Simulation summary

Nb2Ru3Zn2 (space group C2/m)
functional: r²SCAN
enthalpy of formation: -0.2 eV atom⁻¹